First-principles data

When Zn₂PtNi₅ [Cmmm] is calculated with DFT (r2SCAN), the imaginary part of the dielectric constant due to interband transitions at 0.5 eV is 64, the imaginary part of the dielectric constant due to interband transitions at 0.75 eV is 58, the imaginary part of the dielectric constant due to interband transitions at 1 eV is 51, the imaginary part of the dielectric constant due to interband transitions at 1.25 eV is 37, the imaginary part of the dielectric constant due to interband transitions at 1.5 eV is 28 and the imaginary part of the dielectric constant due to interband transitions at 2 eV is 21.

When Co₂MnMo [P4/mmm] is calculated with DFT (r2SCAN), the slope of ln(magnetic moment) vs. ln(volume) is 0.44 and the bulk modulus is 200 GPa.

When Al₂V₈Nb [C2/m] is calculated with DFT (r2SCAN), the mean Bader atomic volume of niobium is 17.5 Å³, the mean Bader atomic volume of vanadium is 13.7 Å³ and the mean Bader atomic volume of aluminum is 15.4 Å³.

When RhPd2AuIn4 [R-3m] is calculated with DFT (r2SCAN), the plasma frequency is 6.45 eV, the root mean square (RMS) electron velocity on the Fermi surface is 8.04 ×10⁵ m/s, the ρ0 × λ is 10.3 ×10⁻¹⁶ Ω m², the lowest free-carrier plasma energy is 5.78 eV, the maximum Drude plasma frequency is 6.76 eV and the best-axis ρλ is 9.84 ×10⁻¹⁶ Ω m².